At the r2SCAN+D3(BJ) level, a neutral zinc interstitial in orthorhombic zinc monoxide (ZnO) (Pbca, No. 61) (32-atom cell, Zn-rich) (remark: doubtful: it includes the strain energy of another functional's geometry) shows a defect formation energy of 2.91 eV.
According to OFR2, tetragonal AuCuSn (P4/nmm, No. 129) (remark: doubtful) has an electronic DOS in a window of about ±0.4 eV centered on the Fermi energy of 0.334 states/eV per atom.
According to HSE06, the (010) facet of orthorhombic strontium diiodide (SrI2) (Pbca, No. 61) (15.2 Å film) has a calculated direct gap Eg,dir of 4.594 eV.
According to MS1, lead incorporated on the silicon sublattice (next to 2 Ge and 2 Si) in orthorhombic ordered Si0.5Ge0.25Sn0.25 (I212121, No. 24) (1 in 16) has a calculated maximum bandgap in the neighbourhood of the Fermi energy of 0.555 eV and a calculated E_LUMO − E_HOMO of 0.555 eV.
At the SevenNet-l3i5 (machine-learned potential) level, orthorhombic Y3Sc2InN6 (Pmm2, No. 25) shows a bulk modulus of 166 GPa.
At the mBEEF level, the (010) surface of Ag2HgSiSe3Te (Cm) (8.3 Å film) shows an electron affinity (EA) of 4.47 eV.
At the HSE06 level, a (110) film of La3AuZn2 (about 8 Å thick, with Ag for the outermost Au) shows an electronic DOS in a window of about ±0.2 eV centered on the Fermi energy of 0.841 states/eV per atom.
According to WC, the (11-20) facet of rhombohedral SrMgAgZn (R3m, No. 160) (4.7 Å film) has an electronic DOS in a window of about ±0.2 eV centered on the Fermi energy of 0.598 states/eV per atom.
At the HSE12s level, a neutral germanium interstitial in tetragonal MgVGe (P4/nmm, No. 129) (24-atom cell) shows an electronic DOS in a window of about ±0.4 eV centered on the Fermi energy of 0.231 states/eV per atom.
According to TASK, iron incorporated on the aluminum sublattice in α-aluminum(III) oxide (R-3c, No. 167) (1 in 16) has a calculated E_LUMO − E_HOMO of 2.733 eV.
At the LDA+U+SOC level, KRbU2O6 (Fm-3m) (remark: doubtful) shows a mh* (harmonic average over directions) of 0.679 m_0.
At the rev-vdW-DF2 level, hexagonal B6P5N (P-62m, No. 189) shows a calculated E_gap of 0.42 eV.
At the PBEsol level, the (11-20) facet of rhombohedral Pt3Cu (R-3m, No. 166) (6.8 Å film) shows a surface energy γ of 2.31 J/m2.
According to BEEF-vdW, a neutral zinc-on-lanthanum antisite defect (next to 4 Si and 3 Zn) in monoclinic La2ZnSi (P21/m, No. 11) (32-atom cell) has an electronic DOS in a window of about ±0.4 eV centered on the Fermi energy of 0.963 states/eV per atom.
According to MACE-MPA-0 (machine-learned potential), cadmium incorporated on the copper sublattice in tetragonal La4CuZn (P4/mmm, No. 123) (1 in 4) has a substitutional energy of -0.25 eV.
According to PBEsol, a neutral Au vacancy in Pt5Au4 (I4/mmm) (27-atom cell, Pt-rich) has a defect formation energy of 1.22 eV.
At the HSE06 level, mercury incorporated on the cadmium sublattice (site 5 of 5) in monoclinic ordered CdSe0.375Te0.625 (Cm, No. 8) (1 in 16) shows an a-axis lattice constant of 9.059 Å, a cell parameter along the b axis of 18.12 Å, a c-axis length of 7.839 Å, an average distance from the impurity site to the 4 nearest atoms of 2.795 Å and a lattice volume change on a per-atom basis of 0.026 %.
According to HSE06, the (110) surface of Ba2HgAsBi (Cmc21) (9.2 Å film) has a calculated E_gap of 1.07 eV.
At the HSE06 level, Ga substituting for In in HgInPSe (R3m) (25% Ga) shows a calculated maximum bandgap in the neighbourhood of the Fermi energy of 0.618 eV and a calculated E_LUMO − E_HOMO of 0.618 eV.
According to r2SCAN, KLi2Au3P2 (R-3m) has an electron effective mass m* of 0.25 m_0.
According to rVV10, a neutral Ge-on-Nb antisite (site 1 of 2) in Nb4GeSe8 (P-1) (26-atom cell, from the pure elements) has a defect formation energy of 3.06 eV.
According to PBEsol, orthorhombic Sc2ZnN (Cmcm, No. 63) has an average volume per atom of 14.7 Å3/atom.
At the EV93 level, Hf2Ni2AlSb (I-42d) (remark: doubtful) shows an electron effective mass m* of 0.54 m_0.
According to PBEsol, zinc incorporated on the indium sublattice in trigonal LaCuIn (P31m, No. 157) (1 in 9) has an electronic DOS in a window of about ±0.4 eV centered on the Fermi energy of 0.677 states/eV per atom.